First-principles data

At the ωB97X-D3(BJ) level, gaseous IrOCl⁺ (doublet, cation of: chlorooxoiridium) shows a harmonic frequency ω_1 (of 3 modes, lowest first) of 121 1/cm, a harmonic frequency ω_2 (of 3 modes, lowest first) of 500 1/cm and a harmonic frequency ω_3 (of 3 modes, lowest first) of 1146 1/cm.